Computed values

formula & space group & case & method & remark & result & measured \\
\hline
manganese nickel arsenide (MnNiAs) & Pmm2, no. 25 & - & MS2 & - & magnetization M 0.8 Bohr magnetons per atom & - \\
MnCuCdIn intermetallic & P4mm, no. 99 & - & DFT-LDA & - & density of states within about 0.4 eV of the Fermi energy 0.533 states/eV per atom; spin polarisation near the Fermi level -30.81 %; maximum local spin moment 3.046 Bohr magnetons & - \\
ordered In$_{0.5}$Ga$_{0.5}$Se & - & two-dimensional crystal, double layer, 180° relative rotation, Se facing a hollow of the other layer & DFT-LDA & - & calculated E$_{g}$ 1.0 eV & - \\
PbSe & - & sheet, two layers, turned 180°, Pb over Pb & rVV10 & doubtful & conduction band minimum below the vacuum level 5.8 eV & - \\
Zr$_{2}$Mo intermetallic & Fmmm, no. 69 & - & DFT (PBE) & - & formation energy from the elements 0.1 eV per atom & - \\
HfZrSn$_{2}$S$_{4}$Se$_{4}$ & P3m1, no. 156 & 1:1 superlattice & DFT-LDA & - & directional harmonic mean hole mass ⟨1/m$_{h}$*⟩⁻¹ 0.621 m0 & - \\
CoRh intermetallic & P4/nmm, no. 129 & 2:2 superlattice & DFT (PBE) & - & density of states within about 0.4 eV of the Fermi energy 1.466 states/eV per atom; spin polarisation near the Fermi level -16.93 %; maximum local spin moment 1.707 Bohr magnetons & - \\
manganese bismuth telluride (MnBi$_{2}$Te$_{4}$) & - & two-dimensional crystal, bilayer, parallel stacking, Te above subsurface Te & vdW-DF-cx & - & maximum local spin moment 4.289 Bohr magnetons & - \\
ordered Ta$_{0.5}$Nb$_{0.5}$N & P321, no. 150 & - & LDA+SOC & - & density of states within about 0.4 eV of the Fermi energy 0.127 states/eV per atom & - \\
RuIr intermetallic & P4/nmm, no. 129 & 2:2 superlattice & DFT (PBE) & - & density of states within about 0.4 eV of the Fermi energy 0.973 states/eV per atom; directionally averaged bare plasma frequency 9.231 eV; Drude plasma frequency for light polarized in the basal plane 9.516 eV; unscreened plasma frequency along c 8.632 eV; orientation-averaged ρλ product 4.305 10⁻¹⁶ Ω m²; basal-plane ρλ 4.024 10⁻¹⁶ Ω m² & - \\
calcite-type gallium orthoborate & - & - & DFT (PBEsol) & doubtful & directional harmonic mean hole mass ⟨1/m$_{h}$*⟩⁻¹ 1.374 m0 & - \\
MoSSe & P6$_{3}$mc, no. 186 & - & PET-OMat-S+D3(BJ) (machine-learned potential) & - & mean atomic volume 18 Å^3/atom & - \\
TaMo & P4/nmm & 2 + 2 superlattice & DFT (PBEsol) & - & density of states within about 0.4 eV of the Fermi energy 0.615 states/eV per atom; directionally averaged bare plasma frequency 7.625 eV; Drude plasma frequency for light polarized in the basal plane 7.769 eV; unscreened plasma frequency along c 7.327 eV; orientation-averaged ρλ product 7.131 10⁻¹⁶ Ω m²; basal-plane ρλ 6.825 10⁻¹⁶ Ω m² & - \\
CoNi3Al4Si4 & Cm & 2 + 2 superlattice & DFT (PBE) & doubtful: it includes the strain energy of another functional's geometry & formation energy from the elements -0.4 eV per atom & - \\
Heusler Cu$_{2}$MnIn & - & - & DFT-LDA & - & density of states within about 0.4 eV of the Fermi energy 0.384 states/eV per atom; spin polarisation near the Fermi level -16.66 %; maximum local spin moment 3.480 Bohr magnetons & - \\
Cd2Zn2Se2TeS & P3m1 & 1 + 1 superlattice & r2SCAN meta-GGA & - & calculated E$_{g}$ 0.9 eV & - \\
TiWCo$_{4}$Al$_{2}$ intermetallic & P4/mmm, no. 123 & 2:2 superlattice & PW91 & - & density of states within about 0.4 eV of the Fermi energy 0.661 states/eV per atom; spin polarisation near the Fermi level 34.29 %; maximum local spin moment 1.162 Bohr magnetons & - \\
nickel tin silicide (Ni$_{7}$Sn$_{2}$Si$_{2}$) & P3m1, no. 156 & 2:2 superlattice & MACE-MPA-0 (machine-learned potential) & - & mean atomic volume 13 Å^3/atom & - \\
InTe & - & sheet, two layers, parallel, Te over a hollow & HSE06@PBE & doubtful & ionization potential (IP) 5.2 eV & - \\
TaAsP & Pmmn, no. 59 & 2:2 superlattice & DFT (PBE) & - & mean interatomic distance between phosphorus and its 10 nearest neighbouring atoms 2.722 angstrom & - \\
tantalum niobium molybdenum arsenide (TaNbMo$_{2}$As$_{4}$) & Pm, no. 6 & 1:1 superlattice & DFT (PBE) & - & calculated E$_{g}$ 0.0 eV & - \\
ordered Ga$_{0.75}$Al$_{0.25}$Sb & Amm2, no. 38 & - & r2SCAN meta-GGA & - & lattice parameter along the a axis 4.348 angstrom; b lattice parameter 8.699 angstrom; cell parameter along the c axis 12.27 angstrom; ρ 5.175 g/cm³; average nearest-neighbor distance 2.658 angstrom; mean interatomic distance between antimony and its 4 nearest neighbouring atoms 2.661 angstrom & - \\
Be4IBr6Cl & Pm & 2 + 2 superlattice & PET-OMat-S+D3(BJ) (machine-learned potential) & - & mean atomic volume 27 Å^3/atom & - \\
FeB-type zirconium monosilicide & - & - & DFT (PBEsol) & - & formation energy from the elements -1.0 eV per atom & formation enthalpy = -37 kcal/mol, or -0.802 eV/atom (FeB type, 298 K) \\